Calculated properties

At the LAK on r²SCAN geometries level, a Zn atom (bonded to 3 O and 1 H; to 4 O without the defect; 1.71 Å from the defect) at interstitial H (charge -1; as H on metal; nearest metals Zn at 1.6 Å, Zn at 1.7 Å, Zn at 2.5 Å, Zn at 2.9 Å and Zn at 3.1 Å) in low-density non-crystalline InGaZnO<sub>4</sub> (mass density 5.53 g/cm³) (remark: such values missed their lab check; a learned potential made the glass; usually not the lowest form at this charge; includes a lasting rearrangement of the glass) shows a quadrupole coupling C_Q of ⁶⁷Zn of 14.4 MHz.